Computed values

We ran DFT (r2SCAN) on phosphorus replacing nitrogen in HfMoN in P3m1, #156 (1/9 substitution) and found that its unit cell dimension a is 3.187 Å, its c-axis length is 4.792 Å, its average distance from the dopant site to its 6 nearest neighbors is 2.571 Å and its atomic volume change ΔΩ/Ω$_{0}$ is 2.533 %.

When Ni$_{8}$Al in I4/mmm, #139 is calculated with DFT (PBEsol), the unit cell dimension a is 7.388 Å, the c-axis length is 3.491 Å, the mass density is 8.653 g/cc, the avg. NN distance r$_{NN}$ is 2.444 Å and the shortest interatomic distance is 2.439 Å.

We ran DFT (r2SCAN) on iron replacing tantalum (3-fold site) in Ta$_{4}$AlC$_{3}$ MAX phase (x_Fe = 12.5%) and found that its unit cell dimension a is 3.104 Å, its c-axis length is 23.63 Å, its average distance from the dopant site to its 3 nearest neighbors is 1.902 Å and its atomic volume change ΔΩ/Ω$_{0}$ is -3.454 %.

We ran DFT (r2SCAN) on aluminum replacing platinum in MoPtNi$_{2}$ in Pnma, #62 (1/8 substitution) and found that its unit cell dimension a is 9.247 Å, its b lattice parameter is 4.306 Å, its c-axis length is 5.143 Å, its average distance from the dopant site to its 12 nearest neighbors is 2.613 Å and its atomic volume change ΔΩ/Ω$_{0}$ is -0.204 %.

We ran hybrid DFT (HSE06) on silver replacing strontium (8-fold site) in Sr$_{2}$B$_{2}$S$_{5}$ in P1, #1 (1/8 substitution) and found that its unit cell dimension a is 5.243 Å, its b lattice parameter is 6.190 Å, its c-axis length is 8.248 Å, its average distance from the dopant site to its 8 nearest neighbors is 2.925 Å and its atomic volume change ΔΩ/Ω$_{0}$ is -3.076 %.

When MgAuF$_{5}$ in P$\bar{1}$, #2 is calculated with hybrid DFT (HSE06), the unit cell dimension a is 3.818 Å, the b lattice parameter is 5.144 Å and the c-axis length is 5.460 Å.

We ran DFT (r2SCAN) on C substituting for N (next to 3 Al and 1 Ga) in In2Ga3Al2N7 in Cm (1 in 21) and found that its unit cell dimension a is 10.88 Å, its b lattice parameter is 3.264 Å, its c-axis length is 9.714 Å, its average distance from the dopant site to its 4 nearest neighbors is 2.015 Å and its atomic volume change ΔΩ/Ω$_{0}$ is 0.789 %.

We ran DFT (PBEsol) on Ti$_{2}$Mn$_{2}$Rh$_{2}$GaAl in P$\bar{4}$m2, #115 and found that its unit cell dimension a is 4.202 Å and its c-axis length is 5.946 Å.

When Mn$_{3}$Co$_{4}$Si in I4/mmm, #139 is calculated with DFT (r2SCAN), the unit cell dimension a is 3.980 Å and the c-axis length is 11.29 Å.

We ran DFT (r2SCAN) on Ga$_{5}$AlN$_{5}$As in Cm, #8 and found that its unit cell dimension a is 12.22 Å, its b lattice parameter is 3.306 Å and its c-axis length is 7.908 Å.

We ran DFT (r2SCAN) on gallium replacing cadmium in CdZn$_{3}$SeTe$_{3}$ in R3m, #160 (1/4 substitution) and found that its unit cell dimension a is 4.329 Å, its c-axis length is 42.30 Å, its average distance from the dopant site to its 4 nearest neighbors is 2.644 Å and its atomic volume change ΔΩ/Ω$_{0}$ is -0.117 %.

We ran DFT (r2SCAN) on CaPd$_{2}$NiGa$_{4}$ in R$\bar{3}$m, #166 and found that its unit cell dimension a is 4.192 Å and its c-axis length is 26.83 Å.

We ran DFT (r2SCAN) on Ca$_{2}$AuCu$_{3}$Ge$_{4}$ in P$\bar{4}$m2, #115 and found that its unit cell dimension a is 4.159 Å and its c-axis length is 10.39 Å.

When HgZn4S4Te in Cm is calculated with DFT (PBEsol), the unit cell dimension a is 6.773 Å, the b lattice parameter is 3.915 Å, the c-axis length is 16.65 Å, the mass density is 5.450 g/cc, the avg. NN distance r$_{NN}$ is 2.381 Å and the average distance between S and its 4 nearest neighbours is 2.366 Å.

When LiCuIn$_{4}$As$_{2}$S$_{4}$ in Pmn2$_{1}$, #31 is calculated with DFT (r2SCAN), the unit cell dimension a is 4.125 Å, the b lattice parameter is 8.267 Å, the c-axis length is 16.89 Å, the mass density is 4.657 g/cc, the avg. NN distance r$_{NN}$ is 2.450 Å and the average distance between As and its 4 nearest neighbours is 2.600 Å.

When a 2D sheet of CuC$_{2}$NH$_{2}$Br is calculated with DFT (r2SCAN), the unit cell dimension a is 3.843 Å, the b lattice parameter is 8.534 Å and the out-of-plane distance between the outermost atoms is 4.009 Å.

We ran DFT (PBEsol) on tantalum replacing uranium in η-UO$_{3}$ (1/8 substitution) and found that its unit cell dimension a is 5.129 Å, its b lattice parameter is 5.471 Å, its c-axis length is 7.333 Å, its average distance from the dopant site to its 2 nearest neighbors is 1.950 Å and its atomic volume change ΔΩ/Ω$_{0}$ is -2.586 %.

When copper replacing platinum in Pt$_{2}$Sn$_{3}$ in P6$_{3}$/mmc, #194 (x_Cu = 25%) is calculated with DFT (r2SCAN), the unit cell dimension a is 4.380 Å, the c-axis length is 12.88 Å, the average distance from the dopant site to its 8 nearest neighbors is 2.760 Å and the atomic volume change ΔΩ/Ω$_{0}$ is -0.957 %.

We ran DFT (PBEsol) on ScCu$_{2}$InO$_{4}$ in R$\bar{3}$m, #166 and found that its unit cell dimension a is 3.256 Å and its c-axis length is 34.33 Å.

When zinc replacing gallium in Na$_{3}$GaI$_{4}$ in I4/mmm, #139 (1/4 substitution) is calculated with DFT (r2SCAN), the unit cell dimension a is 6.457 Å, the c-axis length is 13.00 Å, the average distance from the dopant site to its 6 nearest neighbors is 3.168 Å and the atomic volume change ΔΩ/Ω$_{0}$ is -1.446 %.

When Sn substituting for In in Zr3InC in Cmcm (1 in 6) is calculated with DFT (r2SCAN), the unit cell dimension a is 3.436 Å, the b lattice parameter is 11.99 Å, the c-axis length is 9.289 Å, the average distance from the dopant site to its 8 nearest neighbors is 3.040 Å and the atomic volume change ΔΩ/Ω$_{0}$ is -0.190 %.

When Ag substituting for Pt in RuPtNi2Al4 in P4/mmm (1 in 4) is calculated with DFT (r2SCAN), the unit cell dimension a is 4.169 Å, the c-axis length is 5.886 Å, the average distance from the dopant site to its 8 nearest neighbors is 2.634 Å and the atomic volume change ΔΩ/Ω$_{0}$ is 0.675 %.

We ran DFT (PBEsol) on Fe$_{3}$Ni$_{5}$ in Cmmm, #65 and found that its unit cell dimension a is 7.004 Å, its b lattice parameter is 7.021 Å and its c-axis length is 3.484 Å.

We ran DFT (r2SCAN) on BaPt$_{2}$As$_{2}$ in I4/mmm, #139 and found that its unit cell dimension a is 4.539 Å and its c-axis length is 20.41 Å.

We ran DFT (r2SCAN) on Zr substituting for Cd in ilmenite CdSnO3 in R-3 (1 in 8) and found that its unit cell dimension a is 5.532 Å, its c-axis length is 15.03 Å, its average distance from the dopant site to its 6 nearest neighbors is 2.161 Å and its atomic volume change ΔΩ/Ω$_{0}$ is 1.276 %.

When tin replacing germanium (4-fold site) in Ca$_{2}$PtGe$_{2}$ in C2/m, #12 (1/12 substitution) is calculated with DFT (r2SCAN), the unit cell dimension a is 10.72 Å, the b lattice parameter is 4.403 Å, the c-axis length is 10.56 Å, the average distance from the dopant site to its 4 nearest neighbors is 2.746 Å and the atomic volume change ΔΩ/Ω$_{0}$ is 1.517 %.

We ran DFT (r2SCAN) on nickel replacing copper in La$_{3}$Cu$_{2}$Al$_{3}$ in P2$_{1}$/m, #11 (1/8 substitution) and found that its unit cell dimension a is 4.651 Å, its b lattice parameter is 15.17 Å, its c-axis length is 5.679 Å, its average distance from the dopant site to its 4 nearest neighbors is 2.527 Å and its atomic volume change ΔΩ/Ω$_{0}$ is -0.669 %.

When FePd$_{3}$Cu in Cmcm, #63 is calculated with DFT (PBEsol), the unit cell dimension a is 3.885 Å, the b lattice parameter is 17.89 Å, the c-axis length is 3.871 Å, the mass density is 10.83 g/cc, the avg. NN distance r$_{NN}$ is 2.589 Å and the shortest interatomic distance is 2.578 Å.

When tellurium replacing lead in rock-salt PbSe in Fm$\bar{3}$m, #225 (1/16 substitution) is calculated with DFT (r2SCAN), the unit cell dimension a is 6.171 Å, the average distance from the dopant site to its 6 nearest neighbors is 3.092 Å and the atomic volume change ΔΩ/Ω$_{0}$ is -0.553 %.

We ran DFT (PBEsol) on a thin film exposing the (010) face of Ge$_{3}$O$_{4}$ (thickness: approx. 12 Å) and found that its unit cell dimension a is 2.919 Å, its b lattice parameter is 7.388 Å, its avg. NN distance r$_{NN}$ is 1.919 Å and its out-of-plane distance between the outermost atoms is 11.11 Å.

We ran DFT (r2SCAN) on cadmium replacing gold in LaAuS$_{2}$ in R$\bar{3}$m, #166 (1/7 substitution) and found that its unit cell dimension a is 4.395 Å, its c-axis length is 22.07 Å, its average distance from the dopant site to its 2 nearest neighbors is 2.610 Å and its atomic volume change ΔΩ/Ω$_{0}$ is -1.053 %.

When sodium replacing magnesium in MgVO$_{2}$ in I4$_{1}$/amd, #141 (1/8 substitution) is calculated with DFT (r2SCAN), the unit cell dimension a is 6.020 Å, the c-axis length is 8.499 Å, the average distance from the dopant site to its 6 nearest neighbors is 2.199 Å and the atomic volume change ΔΩ/Ω$_{0}$ is 0.265 %.